Calculated properties

| formula | symmetry | system | functional | remark | result | lab value |
|---|---|---|---|---|---|---|
| Cu2GeTe3 | Imm2 | at 2 GPa | optB86b-vdW | - | density of states within about 0.2 eV of the Fermi level 0.166 states/eV per atom | - |
| ilmenite-type NbLiO$_3$ | - | +0.75% uniaxial strain along [1-100] | GW (G0W0@HSE06) | - | theoretical smallest direct gap 6.389 eV | unstrained NbLiO3 (R3c): smallest direct gap = 4.3 eV (single crystal, 298 K, direct transition) |
| Co$_6$RhRu | Pmm2 | - | GGA-PBEsol | - | volume 11 Å³ per atom | - |
| MgSnSSe | - | 2D sheet, +1.5% biaxial strain in its plane | PET-OMat-S (machine-learned potential) | without LO-TO splitting | highest zone-center phonon 396 cm⁻¹ | - |
| Cd$_5$FeY | P4/mmm | +0.8% biaxial strain in the (110) plane | r²SCAN | not the ground state | magnetic moment 0.0 μB per atom | - |
| Zn$_3$Cu$_2$Ni$_3$ | Immm | -1.5% biaxial strain in the (001) plane | PET-OMat-S (machine-learned potential) | - | energy relative to the unstrained cell 5.309 meV/atom; mean in-plane stress, positive in tension -4.900 GPa | - |
| In7GaSe4S4 | P3m1 | -1.5% biaxial strain in the (0001) plane | r2SCAN+D3(BJ) | - | volume 27 Å³ per atom | - |
| Ti$_2$PtPd | Pm | - | RPA@r2SCAN | doubtful: it includes the strain energy of another functional's geometry | formation energy -0.8 eV per atom | - |
| NbWPt2Te8 | Pmm2 | - | r2SCAN+rVV10 | - | density 8.905 g/cm³; mean distance to the nearest neighbour 2.724 Å; lattice constant a 3.727 Å; lattice constant b 13.04 Å; lattice constant c 6.475 Å; mean distance from the Pt site to its 6 nearest neighbours 2.690 Å | - |
| Nb3Co4Al | P4/mmm | - | SCAN | - | density of states within about 0.2 eV of the Fermi level 0.537 states/eV per atom | - |
| Rh$_3$Pt$_3$Ti$_2$ | R$\bar{3}$m | - | PET-OMat-S (machine-learned potential) | - | elastic constant C44 126.5 GPa; Poisson's ratio (Hill average) 0.256; longitudinal speed of sound in a polycrystal 5.484 km/s; transverse speed of sound in a polycrystal 3.140 km/s; elastic Debye temperature 423.7 K | - |
| Sn$_5$STe$_4$ | Imm2 | at 8 GPa | GGA-PBEsol | - | volume 26 Å³ per atom | - |
| TaC | F-43m | - | r²SCAN | - | formation energy -0.2 eV per atom | TaC (Fm-3m): formation enthalpy = -35 kcal/mol (298 K) |
| CS$_{14}$ | R$\bar{3}$m | at 4 GPa | G0W0+BSE | - | binding energy of the lowest direct exciton 0.660 eV; energy of the lowest bright exciton 3.114 eV; refractive index at 589 nm with excitons 2.629 | - |
| scheelite-type BaWO4 | I41/a | +6.75% shear strain between [001] and [110] | r²SCAN | doubtful | hole mass (harmonic mean over directions) 3.080 m_e | - |
| Co$_2$IrSc | P4/mmm | - | GGA-PBEsol | - | volume 13 Å³ per atom | - |